First-principles data

RPBE on r²SCAN geometries run on Ge on Ni's site in amorphous Ni55W45, mean over sites (remark: the same calculation in r2SCAN missed its lab check; a learned potential made the glass; only 2 sites gave a value; sites were chosen for an easy hop of the host's atom) finished: ΔQ relative to Ni self-diffusion (ΔEm − Eb, vacancy mechanism, Eb > 0 for attraction) = -0.26 eV